DFT results

α-cristobalite SiO₂(101) with a single-silanol density of 4.9 nm⁻², band of the C-H stretch of CH bonded to two C and Ru (5 modes per cell) at the reacting site before the step O-Ru(C5H5)* + H2O + H2O → O-Ru(OH)* + CpH + H2O (earlier: RuCp2 binds at O-H and loses Cp as CpH), cell covering 1.6 square nanometres by rev-vdW-DF2 (remark: not checked against measurements) -> out-of-plane IR intensity per cell 3.0 km/mol
carbon [Fd3̄m, no. 227], divacancy (V2) (V_C–V_C), charge -1, spin 1/2, about Cs symmetry, nucleus: C with 3 C at 1.50 Å, with the most spin, mean of 2 alike by HSE06 (remark: may be spin-contaminated) -> A(¹³C) principal value (smallest in magnitude) 224 MHz, intermediate-magnitude principal value of the ¹³C hyperfine tensor 225 MHz, ¹³C hyperfine principal value Azz (largest in magnitude) 385 MHz, core-polarization contribution to the ¹³C isotropic hyperfine coupling constant -59.2 MHz
CH-for-S substitution in a free-standing octahedral (1T) PtS₂ monolayer by r2SCAN+rVV10 (remark: not checked against measurements) -> formation energy when neutral (from graphite, H2 gas and α-S) 2.97 eV
In-Ga-Zn oxide (amorphous, 2:1:1 metal atomic ratio), O atom (bonded to 1 In, 1 Ga and 1 Zn; 2.83 Å from the defect) at an O vacancy holding one H (charge -1; as H on metal; the missing O was bonded to 1 In, 1 Ga and 1 Zn; nearest metals Zn at 1.5 Å, Ga at 1.8 Å, In at 2.0 Å, Ga at 2.7 Å and Zn at 3.5 Å) by LAK on r2SCAN geometries (remark: such values missed their lab check; a learned potential made the glass; the structure isn't a minimum in HSE06; it may ionize in a larger cell; metals trap two of the electrons, and in HSE06 such forms are almost never as stable as charge +1) -> NQCC C_Q for ¹⁷O 4.01 MHz